Computed values

monoclinic HfO2 in P21/c, In on Hf's site next to Ta on Hf's site, charge -1, spin 1/2, about C1 symmetry, nucleus: Hf with 7 O at 2.04 to 2.24 Å, 3.41 Å from the atom with the most spin | hybrid DFT (HSE06) (remark: hardly checked against measurements for such a metal; the isotropic part lacks core polarization) | isotropic ¹⁷⁷Hf hyperfine coupling a: 23.4 MHz | axial ¹⁷⁷Hf hyperfine coupling b (A∥ = a + 2b): -0.47 MHz